Simulation summary

Task: estimate the GGA-PBEsol result for Rb3TaSeTe3 [R3m].
Answer: C44 5.30 GPa

Q: What does MACE-MPA-0 (machine-learned potential) give for Hf2ZrTaN4 [P3m1]?
A: The C44 is 133.3 GPa, the Voigt-Reuss-Hill Poisson ratio ν_VRH is 0.271, the longitudinal sound speed in the polycrystalline material is 6.267 km s⁻¹, the transverse acoustic velocity vT in polycrystalline form is 3.511 km s⁻¹ and the ΘD (elastic) is 515.4 K.

Task: estimate the PET-MAD-S 1.6 (machine-learned potential) result for Cd2AsI [I-42d].
Answer: C44 13.56 GPa, Voigt-Reuss-Hill Poisson ratio ν_VRH 0.344, longitudinal sound speed in the polycrystalline material 2.896 km s⁻¹, transverse acoustic velocity vT in polycrystalline form 1.413 km s⁻¹ and ΘD (elastic) 145.7 K

Q: What does MACE-MPA-0 (machine-learned potential) give for Y2NBi [P4/nmm]?
A: The C44 is 22.03 GPa and the Voigt-Reuss-Hill Poisson ratio ν_VRH is 0.317.

Task: estimate the MACE-MPA-0 (machine-learned potential) result for HgZn3Se2Te2 [R3m].
Answer: C44 15.92 GPa, Voigt-Reuss-Hill Poisson ratio ν_VRH 0.319, longitudinal sound speed in the polycrystalline material 3.406 km s⁻¹, transverse acoustic velocity vT in polycrystalline form 1.755 km s⁻¹ and ΘD (elastic) 191.8 K

Q: What does MACE-MPA-0 (machine-learned potential) give for Ni2In2SnSb [P-4m2]?
A: The C44 is 26.22 GPa, the Voigt-Reuss-Hill Poisson ratio ν_VRH is 0.311, the longitudinal sound speed in the polycrystalline material is 3.756 km s⁻¹, the transverse acoustic velocity vT in polycrystalline form is 1.967 km s⁻¹ and the ΘD (elastic) is 239.1 K.

Q: What does MACE-MPA-0 (machine-learned potential) give for Zr2Ti2Ru [R-3m]?
A: The C44 is 47.60 GPa, the Voigt-Reuss-Hill Poisson ratio ν_VRH is 0.362, the longitudinal sound speed in the polycrystalline material is 5.151 km s⁻¹, the transverse acoustic velocity vT in polycrystalline form is 2.398 km s⁻¹ and the ΘD (elastic) is 304.9 K.

Q: What does PET-OMat-S (machine-learned potential) give for NaLiSn2Br6 [R3]?
A: The C44 is 5.31 GPa, the Voigt-Reuss-Hill Poisson ratio ν_VRH is 0.286, the longitudinal sound speed in the polycrystalline material is 2.045 km s⁻¹, the transverse acoustic velocity vT in polycrystalline form is 1.119 km s⁻¹ and the ΘD (elastic) is 116.0 K.

Task: estimate the MACE-MPA-0 (machine-learned potential) result for BeAg2SiO4 [I-4].
Answer: C44 41.11 GPa, Voigt-Reuss-Hill Poisson ratio ν_VRH 0.353, longitudinal sound speed in the polycrystalline material 5.411 km s⁻¹, transverse acoustic velocity vT in polycrystalline form 2.579 km s⁻¹ and ΘD (elastic) 382.6 K

Task: estimate the PET-OMAD-S (machine-learned potential) result for Ga2AlNAs2 [P3m1].
Answer: C44 34.51 GPa, Voigt-Reuss-Hill Poisson ratio ν_VRH 0.318, empirically predicted hardness HV 5.095 GPa, longitudinal sound speed in the polycrystalline material 5.099 km s⁻¹, transverse acoustic velocity vT in polycrystalline form 2.632 km s⁻¹ and ΘD (elastic) 330.1 K

Q: What does PET-MAD-S 1.6 (machine-learned potential) give for ZrNbAlC [P-6m2]?
A: The C44 is 117.5 GPa, the Voigt-Reuss-Hill Poisson ratio ν_VRH is 0.212, the longitudinal sound speed in the polycrystalline material is 6.870 km s⁻¹, the transverse acoustic velocity vT in polycrystalline form is 4.154 km s⁻¹ and the ΘD (elastic) is 544.6 K.

Task: estimate the PET-OMat-S (machine-learned potential) result for Fe3Co4Ge [P4/mmm].
Answer: C44 120.2 GPa, Voigt-Reuss-Hill Poisson ratio ν_VRH 0.305, longitudinal sound speed in the polycrystalline material 5.524 km s⁻¹, transverse acoustic velocity vT in polycrystalline form 2.925 km s⁻¹ and ΘD (elastic) 429.3 K

Task: estimate the PET-MAD-S 1.6 (machine-learned potential) result for TiNb3C2P2 [P3m1].
Answer: C44 167.0 GPa, Voigt-Reuss-Hill Poisson ratio ν_VRH 0.238, longitudinal sound speed in the polycrystalline material 7.573 km s⁻¹, transverse acoustic velocity vT in polycrystalline form 4.439 km s⁻¹ and ΘD (elastic) 617.3 K

Q: What does PET-OMat-S (machine-learned potential) give for Ga2SbSe [R-3m]?
A: The C44 is 20.07 GPa, the Voigt-Reuss-Hill Poisson ratio ν_VRH is 0.364, the longitudinal sound speed in the polycrystalline material is 3.470 km s⁻¹, the transverse acoustic velocity vT in polycrystalline form is 1.603 km s⁻¹ and the ΘD (elastic) is 189.3 K.

Task: estimate the PET-OMAD-S+D3(BJ) (machine-learned potential) result for CaMgAsCl [R-3m].
Answer: C44 37.29 GPa and Voigt-Reuss-Hill Poisson ratio ν_VRH 0.271

Q: What does PET-OMat-S (machine-learned potential) give for Ta2NbW3C3 [P3m1]?
A: The C44 is 108.7 GPa, the Voigt-Reuss-Hill Poisson ratio ν_VRH is 0.295, the longitudinal sound speed in the polycrystalline material is 5.448 km s⁻¹, the transverse acoustic velocity vT in polycrystalline form is 2.935 km s⁻¹ and the ΘD (elastic) is 411.4 K.

Q: What does PET-OMAD-S (machine-learned potential) give for RbLi2PBr6 [R-3]?
A: The C44 is 4.52 GPa, the Voigt-Reuss-Hill Poisson ratio ν_VRH is 0.271, the longitudinal sound speed in the polycrystalline material is 2.660 km s⁻¹, the transverse acoustic velocity vT in polycrystalline form is 1.492 km s⁻¹ and the ΘD (elastic) is 158.1 K.

Task: estimate the PET-OMAD-S (machine-learned potential) result for YPt4CuGa2 [P4/mmm].
Answer: C44 52.65 GPa, Voigt-Reuss-Hill Poisson ratio ν_VRH 0.369, longitudinal sound speed in the polycrystalline material 3.993 km s⁻¹, transverse acoustic velocity vT in polycrystalline form 1.817 km s⁻¹ and ΘD (elastic) 244.9 K

Q: What does PET-OMat-S (machine-learned potential) give for K5PS [P4/mmm]?
A: The C44 is 12.19 GPa, the Voigt-Reuss-Hill Poisson ratio ν_VRH is 0.241, the longitudinal sound speed in the polycrystalline material is 4.017 km s⁻¹, the transverse acoustic velocity vT in polycrystalline form is 2.345 km s⁻¹ and the ΘD (elastic) is 240.8 K.

Task: estimate the PET-OMAD-S (machine-learned potential) result for Ag3Pt4Zn [I4/mmm].
Answer: C44 66.75 GPa, Voigt-Reuss-Hill Poisson ratio ν_VRH 0.368, longitudinal sound speed in the polycrystalline material 3.985 km s⁻¹, transverse acoustic velocity vT in polycrystalline form 1.821 km s⁻¹ and ΘD (elastic) 246.4 K

Q: What does SevenNet-0+D3(BJ) (machine-learned potential) give for KAuF6 (potassium hexafluoroaurate) [R-3]?
A: The C44 is 5.90 GPa, the Voigt-Reuss-Hill Poisson ratio ν_VRH is 0.305, the longitudinal sound speed in the polycrystalline material is 2.493 km s⁻¹, the transverse acoustic velocity vT in polycrystalline form is 1.320 km s⁻¹ and the ΘD (elastic) is 175.7 K.

Task: estimate the MACE-MPA-0 (machine-learned potential) result for Hf4NiAl [I422].
Answer: C44 40.14 GPa, Voigt-Reuss-Hill Poisson ratio ν_VRH 0.382, longitudinal sound speed in the polycrystalline material 3.891 km s⁻¹, transverse acoustic velocity vT in polycrystalline form 1.699 km s⁻¹ and ΘD (elastic) 213.5 K

Q: What does PET-MAD-S 1.6 (machine-learned potential) give for RhPdAs [P4/nmm]?
A: The C44 is 14.03 GPa, the Voigt-Reuss-Hill Poisson ratio ν_VRH is 0.404, the longitudinal sound speed in the polycrystalline material is 4.447 km s⁻¹, the transverse acoustic velocity vT in polycrystalline form is 1.785 km s⁻¹ and the ΘD (elastic) is 241.1 K.

Q: What does HSE give for Sr2Fe2OS2H2 [I4/mmm]?
A: The C44 is 39.53 GPa, the largest local magnetic moment (spin contribution) is 3.496 μB, the Voigt-Reuss-Hill Poisson ratio ν_VRH is 0.243, the longitudinal sound speed in the polycrystalline material is 5.332 km s⁻¹, the transverse acoustic velocity vT in polycrystalline form is 3.106 km s⁻¹ and the ΘD (elastic) is 405.5 K.

Q: What does PET-MAD-S 1.6 (machine-learned potential) give for Hf2IrPtCu2Al2 [P-4m2]?
A: The C44 is 47.76 GPa, the Voigt-Reuss-Hill Poisson ratio ν_VRH is 0.390, the longitudinal sound speed in the polycrystalline material is 4.118 km s⁻¹, the transverse acoustic velocity vT in polycrystalline form is 1.750 km s⁻¹ and the ΘD (elastic) is 236.8 K.

Q: What does GGA-PBEsol give for NbNiCuIn [F-43m]?
A: The C44 is 86.81 GPa, the Voigt-Reuss-Hill Poisson ratio ν_VRH is 0.359, the longitudinal sound speed in the polycrystalline material is 5.095 km s⁻¹, the transverse acoustic velocity vT in polycrystalline form is 2.392 km s⁻¹ and the ΘD (elastic) is 327.8 K.

Task: estimate the PET-OMat-S (machine-learned potential) result for NbWIrO9 [P3m1].
Answer: C44 165.6 GPa, Voigt-Reuss-Hill Poisson ratio ν_VRH 0.283, longitudinal sound speed in the polycrystalline material 7.497 km s⁻¹, transverse acoustic velocity vT in polycrystalline form 4.121 km s⁻¹ and ΘD (elastic) 561.2 K

Task: estimate the MACE-MPA-0 (machine-learned potential) result for AlSnS2 [I4/mcm].
Answer: C44 11.46 GPa, Voigt-Reuss-Hill Poisson ratio ν_VRH 0.286, longitudinal sound speed in the polycrystalline material 3.929 km s⁻¹, transverse acoustic velocity vT in polycrystalline form 2.149 km s⁻¹ and ΘD (elastic) 247.8 K

Task: estimate the GGA-PBEsol result for HfTaNbCu [F-43m].
Answer: C44 83.60 GPa, polarization-averaged intraband plasma energy 4.866 eV, ρ × λ (directional average) 9.251 10⁻¹⁶ Ω m², Voigt-Reuss-Hill Poisson ratio ν_VRH 0.335, longitudinal sound speed in the polycrystalline material 4.420 km s⁻¹ and transverse acoustic velocity vT in polycrystalline form 2.200 km s⁻¹

Q: What does PET-OMAD-S (machine-learned potential) give for K2Na2SeTe [P4mm]?
A: The C44 is 10.61 GPa, the Voigt-Reuss-Hill Poisson ratio ν_VRH is 0.259, the longitudinal sound speed in the polycrystalline material is 3.336 km s⁻¹, the transverse acoustic velocity vT in polycrystalline form is 1.903 km s⁻¹ and the ΘD (elastic) is 199.9 K.

Q: What does Stillinger-Weber (force field) give for Hg4ZnS2Te3 [R3m]?
A: The C44 is 16.35 GPa, the Voigt-Reuss-Hill Poisson ratio ν_VRH is 0.351, the longitudinal sound speed in the polycrystalline material is 3.106 km s⁻¹, the transverse acoustic velocity vT in polycrystalline form is 1.487 km s⁻¹ and the ΘD (elastic) is 162.2 K.

Task: estimate the MACE-MPA-0 (machine-learned potential) result for Hf4AuGeN2 [P-6m2].
Answer: C44 67.36 GPa, Voigt-Reuss-Hill Poisson ratio ν_VRH 0.329, longitudinal sound speed in the polycrystalline material 4.101 km s⁻¹, transverse acoustic velocity vT in polycrystalline form 2.069 km s⁻¹ and ΘD (elastic) 276.5 K